Computed values

In2AgNaS4 in I-4 by LDA → energy of formation -0.70 eV per atom
ZnInMg2Sr in I4mm by HSE (remark: doubtful: it includes the strain energy of another functional's geometry) → energy of formation -0.23 eV per atom
NbWCr2 in Fm-3m by GGA-PBEsol → energy of formation 0.01 eV per atom
BS in R3m by RPA@r2SCAN → energy of formation -0.60 eV per atom
Ga4Al2InP4Sb3 in Cm by PET-OMat-S+D3(BJ) (machine-learned potential) → energy of formation -0.23 eV per atom
Ni2Mn in Fd-3m by HSE (remark: not the ground state) → energy of formation -0.16 eV per atom
SnCd4Se5 in I4/mmm by r²SCAN → energy of formation -0.61 eV per atom
Al4BAs4Sb in R3m by HSE (remark: doubtful: it includes the strain energy of another functional's geometry) → energy of formation -0.26 eV per atom
ordered BeMgS0.5Te1.5 in P-4m2 by vdW-DF3-opt1 → energy of formation -0.70 eV per atom
Rb2TeO4 in I4/mmm by LDA → energy of formation -1.72 eV per atom
TiSiC2 in Pmn21 by r2SCAN+SOC (remark: doubtful: it includes the strain energy of another functional's geometry) → energy of formation -0.25 eV per atom
PbTlKI4 in Cm by N12 → energy of formation -0.84 eV per atom
Al3SnGd in I4mm by GGA-PBEsol → energy of formation -0.22 eV per atom
ordered InP0.2Sb0.8 in R3m by MACE-MPA-0 (machine-learned potential) → energy of formation -0.11 eV per atom
SnCuSb in P3m1 by SevenNet-l3i5 (machine-learned potential) (remark: doubtful: it relaxed to a cell whose proportions differ from the given one's by over 8%) → energy of formation 0.07 eV per atom
NiCo2Si6 in P-3m1 by r²SCAN → energy of formation -0.43 eV per atom